gas-phase dissociative ionization e⁻ + WOCl4(PMe3) → WCl4(PMe3)⁺ + O + 2 e⁻ by B2GP-PLYP-D3(BJ)//ωB97X-D3(BJ) (remark: not checked against measurements) => 0 K thermochemical threshold energy 13.11 eV
electron-attachment-induced fragmentation of vapor-phase NH2OH into HONH⁻ and neutral H, parent molecule: hydroxylamine by PBE0-D3(BJ)//ωB97X-D3(BJ) (remark: not checked against measurements) => 0 K thermochemical threshold energy 3.59 eV
gas-phase dissociative electron attachment e⁻ + SiH3(nBu) → SiH2(nBu)⁻ + H by ωB97M-V//ωB97X-D3(BJ) (remark: not checked against measurements) => 0 K thermochemical threshold energy 2.65 eV
ionizing collision of an electron with a free TiClI molecule producing TiCl + I⁺ + 2e by r2SCAN-D4//ωB97X-D3(BJ) (remark: not checked against measurements; includes a large, rough spin-orbit shift) => 0 K thermochemical threshold energy 13.95 eV
gas-phase DEA pathway from Hf(CF3)Cl3 to the fragment anion CF3⁻ and its neutral counterpart HfCl3 by ωB97M-V//ωB97X-D3(BJ) (remark: not checked against measurements) => 0 K thermochemical threshold energy 1.39 eV
gas-phase EI fragmentation NiH2 + e⁻ → [NiH]⁺ + H + 2e⁻ by ωB97M-V//ωB97X-D3(BJ) (remark: not checked against measurements; a ground state's spin is unsure) => 0 K thermochemical threshold energy 10.54 eV
gas-phase dissociative electron attachment e⁻ + Hf(NH2)3(NMe2) → Hf(NH2)3⁻ + NMe2 by r2SCAN-D4//ωB97X-D3(BJ) (remark: not checked against measurements) => 0 K thermochemical threshold energy 3.70 eV
reaction SnOBr(g) + e⁻ → SnO(g) + Br⁻(g) by CCSD(T)//ωB97X-D3(BJ) (remark: not checked against measurements) => 0 K thermochemical threshold energy -2.13 eV
gas-phase dissociative ionization e⁻ + Ru(dmpd)2 → Ru(dmpd)⁺ + dmpd + 2 e⁻, dmpd: 2,4-dimethylpentadienyl by r2SCAN-D4//ωB97X-D3(BJ) (remark: not checked against measurements) => 0 K thermochemical threshold energy 10.12 eV
formation of the SF3⁺/Br⁻ ion pair in electron collisions with free SF3Br molecules by CCSD(T)//ωB97X-D3(BJ) (remark: not checked against measurements) => 0 K thermochemical threshold energy 6.75 eV
ionizing collision of an electron with a free Zr(SiH3)Cl3 molecule producing Zr(SiH3)Cl2 + Cl⁺ + 2e by ωB97M-V//ωB97X-D3(BJ) (remark: not checked against measurements) => 0 K thermochemical threshold energy 18.09 eV
the gas-phase dissociative ionization e⁻ + W(NO) → W⁺ + NO + 2 e⁻ by CCSD(T)//ωB97X-D3(BJ) (remark: not checked against measurements; a large triples correction; a ground state's spin is unsure) => 0 K thermochemical threshold energy 10.55 eV
gas-phase dissociative electron attachment e⁻ + RhMeCl2 → RhMeCl⁻ + Cl by PBE0-D3(BJ)//ωB97X-D3(BJ) (remark: not checked against measurements; a ground state's spin is unsure) => 0 K thermochemical threshold energy 1.01 eV
gas-phase ion-pair formation e⁻ + Si(NH2)(OMe) → Si(OMe)⁺ + NH2⁻ + e⁻ by ωB97M-V//ωB97X-D3(BJ) (remark: not checked against measurements) => 0 K thermochemical threshold energy 9.87 eV
ionizing collision of an electron with a free SeF4 molecule producing SeF3 + F⁺ + 2e by B2GP-PLYP-D3(BJ)//ωB97X-D3(BJ) (remark: not checked against measurements) => 0 K thermochemical threshold energy 21.16 eV
gas-phase dissociative ionization e⁻ + ZnH(NEt2) → ZnH⁺ + NEt2 + 2 e⁻ by PBE0-D3(BJ)//ωB97X-D3(BJ) (remark: not checked against measurements) => 0 K thermochemical threshold energy 10.82 eV
the gas-phase ion-pair formation e⁻ + SnCl3I → SnCl2I⁺ + Cl⁻ + e⁻ by r2SCAN-D4//ωB97X-D3(BJ) (remark: not checked against measurements) => 0 K thermochemical threshold energy 8.21 eV
the gas-phase ion-pair formation e⁻ + InCl2(dmp) → InCl(dmp)⁺ + Cl⁻ + e⁻, dmp: 3-dimethylaminopropyl by PBE0-D3(BJ)//ωB97X-D3(BJ) (remark: not checked against measurements) => 0 K thermochemical threshold energy 6.47 eV
the gas-phase ion-pair formation e⁻ + NiI(NH2) → Ni(NH2)⁺ + I⁻ + e⁻ by CCSD(T)//ωB97X-D3(BJ) (remark: not checked against measurements) => 0 K thermochemical threshold energy 7.63 eV
gas-phase DEA pathway from SiO(OH) to the fragment anion OH⁻ and its neutral counterpart SiO by CCSD(T)//ωB97X-D3(BJ) (remark: not checked against measurements) => 0 K thermochemical threshold energy 0.78 eV
gas-phase electron-impact dissociative ionization Ir(NH2)3 + e⁻ → NH2⁺ + Ir(NH2)2 + 2e⁻ by B2GP-PLYP-D3(BJ)//ωB97X-D3(BJ) (remark: not checked against measurements; includes a large, rough spin-orbit shift) => 0 K thermochemical threshold energy 14.57 eV
gas-phase dissociative ionization e⁻ + Ti(OiPr)3 → Ti(OiPr)2 + OiPr⁺ (rearranged) + 2 e⁻ by r2SCAN-D4//ωB97X-D3(BJ) (remark: not checked against measurements) => 0 K thermochemical threshold energy 10.35 eV
ionizing collision of an electron with a free CH2FI molecule producing CHFI + H⁺ + 2e by B2GP-PLYP-D3(BJ)//ωB97X-D3(BJ) (remark: this method's mean absolute error is over its lab check's limit) => 0 K thermochemical threshold energy 17.70 eV
ionizing collision of an electron with a free MoO2Br molecule producing MoO2 + Br⁺ + 2e by ωB97M-V//ωB97X-D3(BJ) (remark: not checked against measurements) => 0 K thermochemical threshold energy 15.53 eV